When trigonal sodium indium tungsten fluoride NaInWF₆ (No. 163) is calculated with r2SCAN+U, the field gradient Vzz (Na) is 0.38 ×10²¹ V/m², the field gradient's asymmetry (Na) is 0.00, the quadrupole coupling size (Na) is 0.943 MHz, the highest NQR line (Na) is 0.472 MHz, the field gradient Vzz (In) is -1.50 ×10²¹ V/m² and the field gradient's asymmetry (In) is 0.00.
When LiTaO3 (P-1) is calculated with DFT-r2SCAN, the field gradient Vzz (Li) is 0.148 ×10²¹ V/m², the field gradient's asymmetry (Li) is 0.59, the quadrupole coupling size (Li) is 0.143 MHz, the highest NQR line (Li) is 0.076 MHz, the field gradient Vzz (Ta) is 9.52 ×10²¹ V/m² and the field gradient's asymmetry (Ta) is 0.33.
When monoclinic Na₄CaSi₂Te₆ (No. 5) is calculated with r2SCAN+rVV10, the field gradient Vzz (Ca) is -0.32 ×10²¹ V/m², the field gradient's asymmetry (Ca) is 0.09, the quadrupole coupling size (Ca) is 0.319 MHz, the highest NQR line (Ca) is 0.068 MHz, the field gradient Vzz (Si) is -2.76 ×10²¹ V/m² and the field gradient's asymmetry (Si) is 0.07.
We ran DFT-r2SCAN on orthorhombic calcium thorium hydride Ca₂ThH₈ (No. 71) and found that its field gradient Vzz (Ca) is 1.10 ×10²¹ V/m², its field gradient's asymmetry (Ca) is 0.35, its quadrupole coupling size (Ca) is 1.09 MHz, its highest NQR line (Ca) is 0.230 MHz, its field gradient Vzz (Th) is 12.6 ×10²¹ V/m² and its field gradient's asymmetry (Th) is 0.05.
We ran r2SCAN+U+rVV10 on trigonal indium tin vanadium chloride InSnVCl₆ (No. 149) and found that its field gradient Vzz (In) is -0.69 ×10²¹ V/m², its field gradient's asymmetry (In) is 0.00, its quadrupole coupling size (In) is 12.9 MHz, its highest NQR line (In) is 2.14 MHz, its field gradient Vzz (Sn) is 3.56 ×10²¹ V/m² and its field gradient's asymmetry (Sn) is 0.00.
We ran DFT-r2SCAN on YMgPt (Pnma) and found that its field gradient Vzz (Y) is 4.30 ×10²¹ V/m², its field gradient's asymmetry (Y) is 0.08, its field gradient Vzz (Mg) is -0.94 ×10²¹ V/m², its field gradient's asymmetry (Mg) is 0.11, its quadrupole coupling size (Mg) is 4.53 MHz and its highest NQR line (Mg) is 1.36 MHz.
We ran DFT-r2SCAN on ZrNb2Co9 (R-3m) and found that its field gradient Vzz (Zr) is 7.17 ×10²¹ V/m², its field gradient's asymmetry (Zr) is 0.00, its quadrupole coupling size (Zr) is 30.5 MHz, its highest NQR line (Zr) is 9.16 MHz, its field gradient Vzz (Nb) is 5.40 ×10²¹ V/m² and its field gradient's asymmetry (Nb) is 0.00.
When CsAcO2 (R-3m) is calculated with DFT-r2SCAN, the field gradient Vzz (O) is 0.92 ×10²¹ V/m², the field gradient's asymmetry (O) is 0.00, the quadrupole coupling size (O) is 0.568 MHz and the highest NQR line (O) is 0.170 MHz.
When NaAgPuCl5 (C2/c) is calculated with r2SCAN+U, the field gradient Vzz (Na) is 0.94 ×10²¹ V/m², the field gradient's asymmetry (Na) is 0.97, the quadrupole coupling size (Na) is 2.36 MHz, the highest NQR line (Na) is 1.35 MHz, the field gradient Vzz (Ag) is 3.12 ×10²¹ V/m² and the field gradient's asymmetry (Ag) is 0.20.
We ran r2SCAN+rVV10 on orthorhombic Hg₃SeS₂ (No. 36) and found that its field gradient Vzz (Se) is -0.86 ×10²¹ V/m², its field gradient's asymmetry (Se) is 0.88, its field gradient Vzz (S) is -0.35 ×10²¹ V/m², its field gradient's asymmetry (S) is 0.96, its quadrupole coupling size (S) is 0.588 MHz and its highest NQR line (S) is 0.336 MHz.
We ran r2SCAN+U+rVV10 on hexagonal potassium chromium bromide K₃Cr₂Br₉ (No. 176) and found that its field gradient Vzz (Cr) is -0.10 ×10²¹ V/m², its field gradient's asymmetry (Cr) is 0.35, its quadrupole coupling size (Cr) is 0.363 MHz and its highest NQR line (Cr) is 0.185 MHz.
We ran DFT-r2SCAN on monoclinic La₈CoRuRh₂ intermetallic (No. 10) and found that its field gradient Vzz (Co) is 2.34 ×10²¹ V/m², its field gradient's asymmetry (Co) is 0.75, its quadrupole coupling size (Co) is 23.8 MHz, its highest NQR line (Co) is 4.79 MHz, its field gradient Vzz (Ru) is 4.03 ×10²¹ V/m² and its field gradient's asymmetry (Ru) is 0.32.
We ran r2SCAN+rVV10 on monoclinic thallium silver thorium telluride Tl₂Ag₂ThTe₄ (No. 12) and found that its field gradient Vzz (Tl) is 4.73 ×10²¹ V/m², its field gradient's asymmetry (Tl) is 0.62, its field gradient Vzz (Ag) is 1.08 ×10²¹ V/m², its field gradient's asymmetry (Ag) is 0.54, its field gradient Vzz (Th) is 11.3 ×10²¹ V/m² and its field gradient's asymmetry (Th) is 0.32.
When cubic cesium sodium uranium bromide Cs₂NaUBr₆ (No. 225) is calculated with r2SCAN+U, the field gradient Vzz (Cs) is 0.00 ×10²¹ V/m², the field gradient Vzz (Na) is 0.00 ×10²¹ V/m², the field gradient Vzz (U) is 0.00 ×10²¹ V/m², the field gradient Vzz (Br) is 6.24 ×10²¹ V/m², the field gradient's asymmetry (Br) is 0.00 and the quadrupole coupling size (Br) is 46.6 MHz.
When ZrSiS (P4/nmm) is calculated with DFT-r2SCAN, the field gradient Vzz (S) is -2.09 ×10²¹ V/m², the field gradient's asymmetry (S) is 0.00, the quadrupole coupling size (S) is 3.51 MHz and the highest NQR line (S) is 1.75 MHz.
We ran DFT-r2SCAN on NbCuP2 (Pnma) and found that its field gradient Vzz (Nb) is -1.85 ×10²¹ V/m², its field gradient's asymmetry (Nb) is 0.99, its quadrupole coupling size (Nb) is 14.3 MHz, its highest NQR line (Nb) is 2.18 MHz, its field gradient Vzz (Cu) is -0.69 ×10²¹ V/m² and its field gradient's asymmetry (Cu) is 0.84.